RPBE on rescaled rev-vdW-DF2 geometries gives B in place of one Si atom 2.5 Å below the Si-terminated tetragonal WSi2(112) surface (remark: the same calculation in rev-vdW-DF2 missed its lab check on pure metals) a B-on-Si defect formation energy E_f (chemical potentials: gas-phase BH3 − 3/2 H2 for B, elemental solid for Si) of 0.15 eV and a segregation energy ΔE_seg referenced to a like site 4.4 Å beneath the surface (negative values favour this site) of -0.70 eV.

HSE06 hybrid DFT predicts that the Pt_Si–C_i pair in diamond cubic silicon (No. 227) (charge +1, spin 1/2, about Cs symmetry, nucleus: Si with 4 Si at 2.34 to 2.37 Å, 3.43 Å from the atom with the most spin, mean of 2 alike) (remark: the isotropic part lacks core polarization) has a ²⁹Si principal hyperfine coupling constant (smallest in magnitude) of -18.4 MHz, a median-magnitude eigenvalue of A(²⁹Si) of -18.9 MHz and a ²⁹Si principal hyperfine coupling constant of largest magnitude of -29.5 MHz.

optB88-vdW//rev-vdW-DF2 predicts that the reaction CH3C(CH2)CHC(CH3)CH2O* → dmpd* + O* on Ru(10-11) (dmpd: 2,4-dimethylpentadienyl) (remark: the same calculation in rev-vdW-DF2 missed its lab check) has an activation barrier relative to the adsorbed reactant of 0.58 eV.

HISS gives substitutional N at the O site in a-InGaZnO with In:Ga:Zn = 1:3:2 (at an O position whose bonds measured 1.84 and 1.85 Å to Ga and 1.99 Å to Zn before the defect was introduced) (remark: a learned potential made the glass; not checked against measurements, and a related check on crystals missed; one site in one model) a reaction energy for filling the oxygen vacancy with ½N2 (charge state 0 → -1, Fermi level at the CBM, negative if favorable) of -0.50 eV and a reaction energy for filling the oxygen vacancy with ½N2 (charge state +2 → -1, Fermi level at the CBM, negative if favorable) of -2.35 eV.

ωB97M(2) with measured sublimation enthalpies and rev-vdW-DF2's formation energy of the solid predicts that the reaction Ti(N(CH3)2)2Cl2(g) + 3 Al(CH3)3(g) → Al3Ti(s) + 2 CH3NCH2(g) + 9/2 C2H6(g) + 2 HCl(g) (remark: the same calculation in ωB97M-V missed its lab check) has an enthalpy of reaction at 298 K of 1.80 eV.

r2SCAN + T-matrix and Boltzmann transport gives the point defect As_O in rock salt magnesium oxide (defect density 1e20 cm-3, +1 charge state, 2 unpaired spins, electron-phonon scattering not included) (remark: this method missed its lab check on dopants that give free carriers; the defect's scattering is probably a little low; leaves out scattering by the defect's spin or reorientation) a phonon thermal conductivity at 300 K with defect-induced force-constant changes but no mass difference of 34.1 W/(m K).

r2SCAN meta-GGA predicts that lanthanum and tantalum co-doped Hf0.5Zr0.5O2, monoclinic P21/c polymorph, 6.25% and 6.25% of cation sites respectively (epitaxially strained to the (001) plane of the polar phase at -2% biaxial strain, in its own lowest-energy orientation, single Hf14Zr14La2Ta2O64 SQS) (remark: not checked against measurements) has a mean static k value at fixed strain of 20.1, a zero-frequency out-of-plane permittivity, strain-clamped, with the long axis along the film normal and an in-plane twofold axis of 16.6, a ⟨ε_∞⟩ of 4.75, a minimum principal static dielectric constant (clamped, constant strain) of 16.3, an intermediate principal component of the static permittivity tensor (clamped) of 21.0 and a highest principal static k value at fixed strain of 23.1.

ωB97M-V//r2SCAN+rVV10 predicts that the reaction [C2H3O2]* + Mo(CO)6 → [C2H3O2]Mo(CO)5* + CO at a full inhibitor layer of acetic acid (bound by AcOH + OH* → C2H3O2* + H2O; 5.4 per nm²), less one molecule per cell, on amorphous Al2O3 with 7.2 OH per nm² (1.11 nm² cell) (remark: not checked against measurements; one patch of a glass that a learned potential made; the reference layer relaxed to a lower form; the slab has a lower form) has a transition-state energy relative to the separated reactants of 0.53 eV, an E_TS − E_IS, with the adsorbed state as initial state (IS) of 1.33 eV, a ΔE_rxn (separated reactants → adsorbed products) of 0.00 eV and a reaction energy between isolated reactants and isolated products of -0.11 eV.

HSE06 hybrid DFT gives the point defect Ge_P in zinc blende gallium phosphide (lowest-energy configuration for each charge state) (remark: not checked against measurements) a variation in defect formation energy with Fermi level at the top of the valence band, charge state -1, isotropic volume change of -1.5% of 50 meV, a variation in defect formation energy with Fermi level at the top of the valence band, charge state -1, isotropic volume change of +1.5% of -51 meV, a change in defect formation energy at -2% biaxial strain in the (001) plane, most favorable orientation, charge state -1, Fermi level at the VBM of -6 meV, a change in defect formation energy at +2% biaxial strain in the (001) plane, most favorable orientation, charge state -1, Fermi level at the VBM of -215 meV, a formation energy at -1% strain under [110] uniaxial stress relative to the unstrained crystal, charge state -1, energetically most favourable orientation, Fermi level at the valence band maximum of -42 meV and a formation energy at +1% strain under [110] uniaxial stress relative to the unstrained crystal, charge state -1, energetically most favourable orientation, Fermi level at the valence band maximum of -53 meV.

ωB97X-D3(BJ) predicts that gaseous Zn(CH2CHCH2)(C2H5) has an electric dipole moment of 0.84 D.

scalar-relativistic r2SCAN predicts that the Li + Pb system (two neutral atoms in free space) (positive sign corresponds to δ+ on Pb, lowest electronic state obtained) has an electric dipole moment at an internuclear distance of 0.4 Å of -0.51 D, an electric dipole moment at an internuclear distance of 0.45 Å of -0.49 D, an electric dipole moment at an internuclear distance of 0.5 Å of -0.57 D, an electric dipole moment at an internuclear distance of 0.6 Å of -1.17 D, an electric dipole moment at an internuclear distance of 0.7 Å of -2.17 D and an electric dipole moment at an internuclear distance of 0.8 Å of -2.52 D.

LC-ωPBE-D3(BJ)/SMD//B3LYP-D4 gives the H3PO4-aided reaction of SiF3-N(SiH3)2 (SiN cluster model) with liquid water to break the Si-N bond (3 additional explicit waters, etchant concentration 1 mol/L, associative mechanism, alternative to the lowest-energy path located) (remark: this method missed its lab check; ωB97M-V's Si-N barriers are far below those from measured etch rates) a free energy of activation ΔG_act (25 °C, max. rise from reactants or any prior minimum) of 48.8 kJ mol⁻¹.

ωB97X-D3(BJ) gives gaseous SeOCl2 (name: dichlorooxoselenium) a Se Hirshfeld charge of 0.53 e, an O Hirshfeld charge of -0.33 e and a Hirshfeld charge q(Cl) per atom of -0.10 e.

CCSD(T)//ωB97X-D3(BJ) predicts that H⁻ formation from gaseous NHBr by electron-induced ion-pair dissociation, leaving NBr⁺ (remark: not checked against measurements) has a thermodynamic energy threshold E_thr at 0 K of 13.03 eV.

r2SCAN+rVV10 with PBEsol's Born charges and ε∞ predicts that (Ca + F)-doped rutile TiO2 (16-f.u. cell, 1 Ti replaced with Ca, 2 O replaced with F) (most stable configuration found, fully relaxed cell, P1 symmetry, parent rutile axes a ≤ b, monodomain response at 0 K and fixed strain) (remark: this method missed its lab check; the rutile cell can't hold a distortion that may lower it; the cell is polar, so this may be a frozen ferroelectric's response; undoped rutile TiO2 comes out much too soft) has a differential permittivity along c averaged over fields from −1 to +1 MV/cm of 244, a polarization change ΔP from 0 to 1 MV/cm along the stiffer of the ±c directions of 20.03 μC cm⁻², a stored energy density at 1 MV/cm along c (stiffer field polarity) of 9.06 J/cm³, an induced polarization P_ind at E = 1 MV/cm (along c, softer polarity) of 23.03 μC cm⁻² and a U_stored (E = 1 MV/cm, E ∥ c, softer polarity) of 11.20 J/cm³.

ωB97M-V//ωB97X-D3(BJ) gives the protolytic elimination of HBr from TiBr4 + HI to form TiBr3I in the gas phase (remark: this method missed its lab check on transition metals' reaction enthalpies) an enthalpy of reaction at 298 K of 13.1 kJ mol⁻¹, a ΔG_r at 1 bar and 100 °C of 9.7 kJ mol⁻¹, a ΔG_r at 1 bar and 200 °C of 8.9 kJ mol⁻¹, a ΔG_r at 1 bar and 300 °C of 8.1 kJ mol⁻¹ and a ΔG_r at 1 bar and 400 °C of 7.4 kJ mol⁻¹.

r2SCAN with half a core hole gives an O atom (neighbours Zn at 1.96 Å (which has 4 O), Zn at 2.08 Å (4 O), Zn at 2.11 Å (4 O), In at 2.14 Å (5 O)) in amorphous InGaZnO4 with a low mass density of 5.24 g cm⁻³ (pristine, quenched model 4, 1 eV broadening, energies calibrated against the measured ZnO peak) (remark: not checked against measurements; a learned potential made the glass) a X-ray absorption cross-section σ at O K-edge peak 1 of 2 of 1.09 Mb and a σ_peak (O K-edge, 2nd of 2 peaks) of 0.44 Mb.

r2SCAN meta-GGA predicts that a Zn atom (bonded to 4 O at 1.89 to 2.06 Å) in amorphous Ga-Zn-O with Ga:Zn = 2:1 (quenched, defect-free, sample ID 2) (remark: such values missed their lab check; a learned potential made the glass) has a ⁶⁷Zn NMR quadrupolar coupling parameter C_Q of 23.3 MHz and a η (EFG) of 0.85.

PBEsol + Landauer transport gives the Σ13 (111) twist grain boundary in fcc Cu (remark: the same calculation in r2SCAN missed its lab check) an area-specific resistance of 0.117 fΩ m², an average probability of electron reflection of 11.6 % and a G/A (Landauer) of 0.9860 ×10¹⁵ S/m².

HSE06 hybrid DFT gives the point defect P_Nb in zeta-niobium pentoxide a shortest P–O bond length, q = +4 of 1.52 angstrom, a phosphorus displacement from the lattice site in the +4 charge state of 0.87 angstrom, a shortest P–O bond length, q = +2 of 1.51 angstrom, a phosphorus displacement from the lattice site in the +2 charge state of 0.60 angstrom, a shortest P–O bond length, q = 0 of 1.52 angstrom and a phosphorus displacement from the lattice site in the 0 charge state of 0.50 angstrom.

rev-vdW-DF2 gives CH3CO* → CH3C* + O* on Mo(111) (remark: this method missed its lab check) an activation barrier relative to the adsorbed reactant of 0.37 eV.

RPBE//rev-vdW-DF2 predicts that the reaction ZrBr3* → ZrBr2* + Br* on Si-terminated ZrSi2(021) (axes c < a < b) has an activation barrier relative to the adsorbed reactant of 0.67 eV.

scalar-relativistic r2SCAN predicts that the Zr + Nb system (two neutral atoms in free space) (lowest electronic state identified) has a ΔE from the lowest to the next-lowest electronic configuration found at R = 0.35 Å of 0.59 eV, a ΔE from the lowest to the next-lowest electronic configuration found at R = 1 Å of 0.19 eV, a ΔE from the lowest to the next-lowest electronic configuration found at R = 1.1 Å of 0.79 eV, a ΔE from the lowest to the next-lowest electronic configuration found at R = 1.2 Å of 0.26 eV, a ΔE from the lowest to the next-lowest electronic configuration found at R = 1.3 Å of 0.95 eV and a ΔE from the lowest to the next-lowest electronic configuration found at R = 1.6 Å of 0.46 eV.

B2GP-PLYP-D3(BJ)//ωB97X-D3(BJ) predicts that gaseous CoS⁺ (quintet, cation of: cobalt monosulfide) (remark: the triplet is spin-contaminated, so the true gap may differ much) has an electronic energy of the S = 1 state relative to the S = 2 state of 0.86 eV.